{"formula": "NdNi4Si", "sg": "Cmmm", "xc": "r2SCAN", "C11 [GPa]": 237, "C12 [GPa]": 95.8, "C13 [GPa]": 115, "C22 [GPa]": 256, "C23 [GPa]": 120, "C33 [GPa]": 289}